r2SCAN meta-GGA run on copper in Fm-3m, cubic, pair of Mn atoms, each substituting for Cu,, 108-site supercell (remark: not checked against measurements; only an order of magnitude, with no vibrational entropy) finished: log10 of the equilibrium association constant K = [XY]/([X][Y]) in dilute solution at 100 °C (pair and free-solute concentrations per host atom) = 1.5, log10 of the equilibrium association constant K = [XY]/([X][Y]) in dilute solution at 400 °C (pair and free-solute concentrations per host atom) = 1.3